{"compound": "3C-SiC (F-43m) with Ga on 3.7% of the C sites (1.8×10²¹ cm⁻³)", "system": "periodic array of neutral dopants, at the undoped r2SCAN lattice, no spin-orbit coupling", "method": "HSE06 on r²SCAN geometries", "remark": "not checked against measurements", "ΔE_C on doping (host-core aligned) [eV]": 0.042, "fraction of spectral weight preserved at the conduction band edge [%]": 95, "projection of the CBM state onto Ga [%]": 4.3, "conduction band edge spin splitting (minority minus majority) [eV]": 0.016}
{"compound": "P63mc phase of ZnO incorporating 2.6×10²¹ S atoms per cm³ in place of 6.25% of its O atoms", "system": "periodic array of neutral dopants, at the undoped r2SCAN lattice, no spin-orbit coupling", "method": "HSE06 on r²SCAN geometries", "remark": "not checked against measurements", "ΔE_C on doping (host-core aligned) [eV]": 0.180, "fraction of spectral weight preserved at the conduction band edge [%]": 94, "projection of the CBM state onto S [%]": 2.7}